Simulation summary

Within DFT-r2SCAN, AuBaInMg2 (I4mm) is found to have a mean Bader basin volume (Ba) of 29.1 Å³, a mean Bader basin volume (Mg) of 9.7 Å³, a mean Bader basin volume (Au) of 44.2 Å³ and a mean Bader basin volume (In) of 45.4 Å³.
YPt4Sn12 (Im-3) was studied in DFT-r2SCAN, where its mean Bader basin volume (Y) equals 20.3 Å³, its mean Bader basin volume (Pt) equals 25.0 Å³ and its mean Bader basin volume (Sn) equals 25.0 Å³.
F9K3Mn2Pb (P-3m1) was studied in r2SCAN+U, where its energy of formation equals -2.89 eV per atom.
La2O6PtZn (P21/c) was studied in DFT-HSE06, where its calculated least direct gap equals 3.35 eV, its calculated band gap with spin-orbit coupling equals 3.27 eV and its calculated least direct gap with spin-orbit coupling equals 3.27 eV.
CuGe2MnY (I-4m2) was studied in DFT-r2SCAN, where its mean interband ε2 from 800 to 2500 nm equals 24.
Within DFT-r2SCAN, Cr8CuFe3S16 (P-4m2) is found to have a field gradient Vzz (Cu) of -0.09 ×10²¹ V/m², a field gradient's asymmetry (Cu) of 0.00, a quadrupole coupling size (Cu) of 0.466 MHz and a highest NQR line (Cu) of 0.233 MHz.
Within r2SCAN+U, Na3Ni2O6Ru (C2/m) is found to have a nearest neighbours (Ru–O) of 1.97 Å, a nearest neighbours (Ni–O) of 2.09 Å and a nearest neighbours (Na–O) of 2.32 Å.
Within r2SCAN+U+rVV10 shifted to the HSE06 gap, Cl6H8MoN2 (C2/m) is found to have a calculated onset above band gap of 0.78 eV, an onset of direct absorption at 10 per μm of 2.49 eV, a direct absorption at 589 nm of 0.39 per μm and an efficiency of an ideal solar cell 0.5 μm thick by direct absorption of 12.7 %.